First-principles data

| compound | space group | case | functional | remark | result |
|---|---|---|---|---|---|
| VMoSi₃Ge | Cm | biaxial ε∥ = +3%, (100) plane | PET-MAD-S 1.6 (machine-learned potential) | - | energy relative to the unstrained structure 27.19 meV/atom; average in-plane stress (tensile positive) 10.63 GPa |
| MgZnPb₂As₄ | I4̄ | uniaxially strained by -1.2% along [100] | PET-OMat-S (machine-learned potential) | - | energy relative to the unstrained structure 0.348 meV/atom; uniaxial stress σ (positive in tension) -0.342 GPa |
| In₂BiSbSe₄ | P2/m | biaxial ε∥ = -0.8%, (001) plane | r2SCAN | - | energy relative to the unstrained structure 0.731 meV/atom; average in-plane stress (tensile positive) -0.529 GPa |
| Rb₃CuI₂ | Immm | biaxial ε∥ = +1%, (001) plane | SG4 | - | energy relative to the unstrained structure 0.412 meV/atom; average in-plane stress (tensile positive) 0.148 GPa |
| RbSrCO₃F | P6̄m2 | biaxially strained by +2% in the (101̄0) plane, cell otherwise fixed | LDA | - | energy relative to the unstrained structure 4.580 meV/atom; average in-plane stress (tensile positive) 2.463 GPa |
| WTiSi₃C₅ | P3m1 | uniaxially strained by -2.4% along [112̄0] | SevenNet-l3i5 (machine-learned potential) | - | energy relative to the unstrained structure 5.017 meV/atom; uniaxial stress σ (positive in tension) -5.833 GPa |
| ordered Hg₀.₅Zn₀.₅Te | P4̄m2 | biaxial ε∥ = +3%, (001) plane | r2SCAN | - | energy relative to the unstrained structure 8.237 meV/atom; average in-plane stress (tensile positive) 1.396 GPa |
| Sn₃Ge₈Si | P3m1 | +6.75% shear, axes [112̄0] and [0001] | r2SCAN | - | energy relative to the unstrained structure 12.58 meV/atom; τ 2.336 GPa |
| B11 TiAg | P4/nmm | uniaxially strained by +1.6% along [110] | EAM (force field) | - | energy relative to the unstrained structure 0.593 meV/atom; uniaxial stress σ (positive in tension) 0.666 GPa |
| Ba4SeS2Te | Pmmm | +1.5% uniaxial strain along [001] | PBEsol | - | energy relative to the unstrained structure 1.175 meV/atom; uniaxial stress σ (positive in tension) 0.716 GPa |
| CaScCu2Pb2 | P-3m1 | +1.5% biaxial strain in the (0001) plane, other dimensions held | HSE06 | doubtful | energy relative to the unstrained structure 5.118 meV/atom |
| Au₂Cu₂SnSb | I4mm | biaxial ε∥ = +2%, (001) plane | r2SCAN | doubtful | energy relative to the unstrained structure 3.683 meV/atom |
| Mg₂YSi₂ | P4/mmm | biaxial ε∥ = -0.8%, (001) plane | PET-OMAD-S (machine-learned potential) | - | energy relative to the unstrained structure 1.326 meV/atom; average in-plane stress (tensile positive) -1.363 GPa |
| HfPt₃S₈ | P3̄m1 | biaxial ε∥ = -3%, (0001) plane | r2SCAN+D3(BJ) | - | energy relative to the unstrained structure 24.36 meV/atom; average in-plane stress (tensile positive) -6.731 GPa |
| MgZn₂Se₃ | I4̄m2 | biaxially strained by -3% in the (001) plane, cell otherwise fixed | PBEsol | - | energy relative to the unstrained structure 18.51 meV/atom; average in-plane stress (tensile positive) -4.327 GPa |
| GeSiC | P3m1 | -2% uniaxial strain along [0001] | MACE-MPA-0 (machine-learned potential) | - | energy relative to the unstrained structure 2.427 meV/atom; uniaxial stress σ (positive in tension) -2.795 GPa |